DFT results

LDA run on Pd2AuNiGe2 (P-6m2) (remark: doubtful: it includes the strain energy of another functional's geometry) finished: energy of formation = -0.1 eV/atom
MACE-MPA-0 (machine-learned potential) run on Nb4AsP3 (Cm), +3% biaxial strain in the (001) plane finished: volume = 17 Å³/atom
PBEsol run on ordered Hf0.5Zr0.5C (P4/mmm, tetragonal) finished: elastic constant C33 = 524.9 GPa, elastic constant C44 = 164.1 GPa, Poisson's ratio (Hill average) = 0.205, longitudinal speed of sound in a polycrystal = 7.049 km/s, transverse speed of sound in a polycrystal = 4.293 km/s, elastic Debye temperature = 608.7 K
revTPSS run on LuAgS2 (R-3m, rhombohedral) finished: hole mass (harmonic mean over directions) = 0.302 m_e